First-principles data

| crystal | functional | remark | result |
|---|---|---|---|
| CCCH(O)O* dissociation into HCOO* and C2* on Mo(321) | harmonic transition-state theory on optB88-vdW//rev-vdW-DF2 | the same calculation in rev-vdW-DF2 missed its lab check on barriers | log10 of the forward rate constant in s⁻¹ (200 °C) 9.6; log10 of the forward rate constant in s⁻¹ (300 °C) 10.3; log10 of the forward rate constant in s⁻¹ (400 °C) 10.8; log10 of the backward rate constant in s⁻¹ (300 °C, per site at unit coverages) 5.0 |
| the reaction CHNH* → CH* + NH* on Si-terminated tetragonal WSi2(112) | harmonic transition-state theory on optB88-vdW//rev-vdW-DF2 | the same calculation in rev-vdW-DF2 missed its lab check on barriers; the surface itself rearranges | log10 of the forward rate constant in s⁻¹ (200 °C) 4.4; log10 of the forward rate constant in s⁻¹ (300 °C) 5.8; log10 of the forward rate constant in s⁻¹ (400 °C) 6.9; log10 of the backward rate constant in s⁻¹ (300 °C, per site at unit coverages) -4.7 |
| bond scission of adsorbed CHCC that gives CH* and C2* on the Si-terminated (10-12) surface of TaSi$_2$ | harmonic transition-state theory on rev-vdW-DF2 | this method missed its lab check on barriers; the surface itself rearranges | log10 of the forward rate constant in s⁻¹ (200 °C) -1.9; log10 of the forward rate constant in s⁻¹ (300 °C) 0.7; log10 of the forward rate constant in s⁻¹ (400 °C) 2.5 |
| dissociation of adsorbed CHCOH into adsorbed CCOH and H on Ru(0001) | harmonic transition-state theory on r2SCAN+rVV10//rev-vdW-DF2 | the same calculation in rev-vdW-DF2 missed its lab check on barriers | log10 of the forward rate constant in s⁻¹ (200 °C) 6.6; log10 of the forward rate constant in s⁻¹ (300 °C) 7.8; log10 of the forward rate constant in s⁻¹ (400 °C) 8.6; log10 of the backward rate constant in s⁻¹ (300 °C, per site at unit coverages) 6.5; log10 of the reaction probability per collision from the gas (300 °C) 0.0 |